Calculated properties

Calculations on Sr23O22(O2)2 [P4/mmm] with r2SCAN (remark: the magnetic order is undecided) yield a net spin moment of 0.04 μ_B/atom.